Computed values

We ran ωB97M-V/SMD//B3LYP-D4 with no outer waters on [Pb(C3H4N2)(H2O)3]²⁺ dissolved in water (distorted seesaw, singlet, ligand bound by 1 ring N, protonated at ring N; ligand, in any protonation state: imidazole) and found that its Wiberg bond order from Pb to the ligand's ring N is 0.42, its lowest Wiberg bond order from Pb to water is 0.22 and its highest Wiberg bond order from Pb to water is 0.27.